Simulation summary

Compound; Space group; System; Theory; Directionally averaged hole effective mass (harmonic mean) [m₀]
ordered SnS1.5Se0.5; P3m1, #156; +1% biaxial strain in the (0001) plane; r2SCAN+rVV10; 0.537